| crystal | symmetry | case | functional | remark | result |
|---|---|---|---|---|---|
| low-density amorphous structure of InGaZnO4 at 4.75 grams per cubic centimetre | - | O atom (bonded to 2 In and 1 Ga at 1.82 to 2.22 Å) (the higher in coupling of 2 such), defect-free, quenched sample 2 | HSE06 on r²SCAN geometries | such values missed their lab check; a learned potential made the glass | ¹⁷O quadrupole coupling constant (C_Q) 5.62 MHz |
| monoclinic HfO2 | P21/c | C on O's site next to F on O's site, charge +2, spin 1/2, on the O site with 3 Hf at a mean 2.08 Å and the O site with 3 Hf at a mean 2.08 Å, about C1 symmetry, nucleus: Hf with 5 O at 2.09 to 2.16 Å, 1 C at 2.20 Å and 1 F at 2.25 Å, 2.2 Å from the atom with the most spin | HSE06 | the isotropic part lacks core polarization | smallest-magnitude principal value of the ¹⁷⁷Hf hyperfine tensor -1.63 MHz; principal component of A(¹⁷⁷Hf) with the second-largest magnitude -2.73 MHz; largest-magnitude principal value of the ¹⁷⁷Hf hyperfine tensor 10.3 MHz |
| monoclinic ZrO2 | P21/c | vacancy of Zr, net spin 0 μB at charge 0 and 1 μB at charge -1 | DD-r²SCAN | a lower electronic state was found; one vibration describes it poorly; such values missed their lab check | dimensionless Huang–Rhys coupling constant S for the defect relaxing in charge state 0 from its charge -1 geometry 34; 1D effective phonon energy ħΩ, charge 0, 0/-1 CCD 70 meV; 1D effective phonon energy ħΩ, charge -1, 0/-1 CCD 31 meV |
| gaseous GeH3(OMe) | - | name: methoxygermane | ωB97M-V//ωB97X-D3(BJ) | the ion is at best metastable | weight of Ge-centered 4p orbitals in the relaxed anion's excess-electron orbital 47 %; weight of H-centered 1s orbitals in the relaxed anion's excess-electron orbital 16 %; weight of O-centered 2p orbitals in the relaxed anion's excess-electron orbital 15 %; weight of Ge-centered 4s orbitals in the relaxed anion's excess-electron orbital 15 %; fraction of the excess-electron orbital not spanned by the occupied free-atom shells at the anion equilibrium geometry 4 %; excess-electron orbital RMS radius (optimised anion) 2.1 Å |
| H interstitial in amorphous In-Ga-Zn-O (In:Ga:Zn = 3:1:1) | - | mean over O sites bonded to 2 In + 2 Zn | r2SCAN | a learned potential made the glass; not checked against measurements | ΔE relative to the O-site average, q = +1 -0.08 eV |
| H-terminated Si(100)-(2×1), one H per surface dimer atom | - | reaction Si-H* + HfCp(NMe2)3 → Si-Hf(C5H5)(NMe2)2* + HNMe2 (HfCp(NMe2)3 = (cyclopentadienyl)tris(dimethylamido)hafnium), 1.18 nm² cell | optB88-vdW//r²SCAN+rVV10 | not checked against measurements | reaction energy before product desorption, relative to the separated reactants -0.62 eV; reaction energy between isolated reactants and isolated products -0.21 eV; E_des of the gaseous product 0.41 eV |
| amorphous indium gallium zinc oxide with an atomic ratio of In:Ga:Zn = 2:1:1 | - | O atom (bonded to 1 In, 1 Ga and 1 Zn at 1.80 to 2.10 Å), defect-free, quenched sample 1 | LAK on r²SCAN geometries | such values missed their lab check; a learned potential made the glass | ¹⁷O quadrupole coupling constant (C_Q) 4.15 MHz |
| cleavage of the MoHCl–O bond in gas-phase Mo(O)HCl | - | - | CCSD(T)//ωB97X-D3(BJ) | not checked against measurements; some of this molecule's thresholds have a large triples correction | bond dissociation energy (BDE) at 0 K 6.81 eV |
| amorphous indium gallium zinc oxide with an atomic ratio of In:Ga:Zn = 3:2:1 | - | O atom (bonded to 1 In and 2 Ga; 3.34 Å from the defect) at an O vacancy holding one H (charge -1; as H on metal; the missing O was bonded to 2 In and 2 Ga; nearest metals Ga at 2.0 Å, In at 2.1 Å, In at 2.2 Å, Ga at 2.2 Å and In at 3.5 Å) | LAK on r²SCAN geometries | such values missed their lab check; a learned potential made the glass; metals trap two of the electrons, and in HSE06 such forms are almost never as stable as charge +1 | ¹⁷O quadrupole coupling constant (C_Q) 3.10 MHz |
| the gas-phase ligand exchange SiH2Cl2 + SiH2I2 → SiHCl2I + SiH3I | - | - | CCSD(T)//ωB97X-D3(BJ) | not checked against measurements | heat of reaction ΔH at 298 K 2.1 kJ/mol |
| gaseous RhOBr | - | name: bromooxorhodium | CCSD(T)//ωB97X-D3(BJ) | not checked against measurements | IP_vert 9.84 eV; electron affinity (adiabatic) 2.96 eV; first VDE of the corresponding monoanion 3.22 eV |
| F⁻-assisted hydrolysis of the Si–N bond in the silicon nitride cluster model Si(NHSiH3)2F-NHSiH3 in aqueous solution | - | 3 further explicit waters, etchant at 1 mol/L, associative path | ωB97M-V/SMD//B3LYP-D4 | this method missed its lab check | complexation free energy at 25 °C (reactant complex minus separated reactants) 24.1 kJ/mol; G(TS1) − G(separated reactants) for Si–O bond formation with H transfer at 25 °C 61.4 kJ/mol; Gibbs free energy of the first intermediate (adduct) relative to the separated reactants at 25 °C 38.2 kJ/mol; TS2 free energy vs. free reactants (2 H transfers, 25 °C) 57.4 kJ/mol; Gibbs free energy of the second intermediate (adduct) relative to the separated reactants at 25 °C 18.1 kJ/mol; ΔG(separated reactants → product complex) at 25 °C -10.0 kJ/mol |
| wurtzite MgO with 5 Be for Mg in 16 formula units | - | one quasi-random cell, stress-free, space group P1 | HSE06 on r²SCAN+rVV10 geometries | not checked against measurements; the wurtzite cell's phonons weren't tested | calculated E_gap 5.79 eV |
| aniline adsorbed on bare Si0.5Ge0.5(100), with buckled dimers (p(2×2)) | - | coverage 0.82 per nm², intact | rev-vdW-DF2//r²SCAN+rVV10 | the same calculation in r2SCAN+rVV10 missed its lab check; one random arrangement of the alloy | adsorption energy, defined as E(adsorbate/surface) − E(surface) − E(free adsorbate) -1.38 eV |
| Ir(CH2CHCH2)* + O* → Ir(CH2CCH2)* + OH* on Ir(211) | - | - | RPBE//rev-vdW-DF2 | this method puts whole depositions too far uphill | energy change of the surface reaction, each species adsorbed on its own 0.28 eV |
| HfZrO4 | P21 | interstitial F, an ordered alloy | r²SCAN with HSE06 band edges | a lower state may be missing | lower limit of the stable charge states -1 e |
| clean β-Ga2O3(010) surface | - | reaction GaCl3(PMe3)* + 3 H* (on O) → Ga vacancy holding 3 H + GaCl3(PMe3)(g) at a top Ga atom (originally bonded to 3 O), 1.37 nm² cell | RPBE//r²SCAN+rVV10 | not checked against measurements; a state may be metastable; the surface is metastable, as it has a lower form | ΔE_des of the etch product 0.85 eV |
| hcp Ru(0001) / Y-terminated CrB-type YSi(010) junction | - | listed from the bottom up, matched at 16:6 surface cells, strained by up to 1.4%, each crystal's close-packed rows turned from the last one's by 23° | r2SCAN | an idealized interface | areal Bader charge density of the bottom Ru -4.0 e/nm²; Bader-partitioned net charge per unit area of the upper YSi 4.0 e/nm² |
| the aqueous oxidation of the Ge-Si bond of GeH(GeH3)(SiH3)-SiH3 (a cluster model of SiGe) by peracetic acid | - | 3 further explicit waters, etchant at 1 mol/L, one-step oxidation | PBE0-D3(BJ)/SMD//B3LYP-D4 | this method missed its lab check | complexation free energy at 25 °C (reactant complex minus separated reactants) 19.7 kJ/mol; Gibbs energy of the transition state relative to the separated reactants (Ge-O forms, Si-O forms, Ge-Si breaks, O-O breaks and H transfer, 25 °C) 97.4 kJ/mol; ΔG(separated reactants → product complex) at 25 °C -377.6 kJ/mol |
| formation of the neutral aqueous complex [CuI(H2O)3] from [Cu(H2O)4]⁺ and I⁻ with release of H2O | - | - | DLPNO-CCSD(T)/CBS//B3LYP-D4 plus ωB97M-V/SMD solvation with no outer waters | the same calculation in ωB97M-V/SMD missed its lab check; the method's mean absolute error on like measurements is 9.5 log units | log10 of the stability constant at 25 °C 10.1 |
| a-Ta2O5 with a surface OH coverage of 4.7 per nm² | - | reaction Si(nPr)(OMe)3 → Si(nPr)(OMe)2* + OMe* (Si(nPr)(OMe)3 = trimethoxy(propyl)silane), 1.27 nm² cell, gas at 10 Pa | transition-state theory on rev-vdW-DF2//r²SCAN+rVV10 | this method missed its lab check on sticking probabilities; one patch of a glass that a learned potential made; the slab has a lower form | base-10 logarithm of the unimolecular rate constant from the adsorbed state in s⁻¹ at 250 °C 5.5 |
| an isolated pair of neutral Ti and Hf atoms | - | lowest electronic state found, relative to the separate atoms | scalar-relativistic Hartree-Fock | not checked against measurements | two-body interaction energy at 0.3 Å separation 8901.9 eV; two-body interaction energy at 0.35 Å separation 5926.7 eV; two-body interaction energy at 0.4 Å separation 4041.1 eV; two-body interaction energy at 0.45 Å separation 2808.2 eV; two-body interaction energy at 0.5 Å separation 2002.6 eV; two-body interaction energy at 0.6 Å separation 1091.3 eV |
| twin boundary along (312) in the β phase of tin | - | - | PBEsol | not checked against measurements; may depend on the cell's size | W_sep (work of separation) 1.00 J m-2 |
| CHNH* → CNH* + H* on Mo(321) | - | - | optB88-vdW//rev-vdW-DF2 | not checked against measurements | energy change of the surface reaction, each species adsorbed on its own -0.41 eV |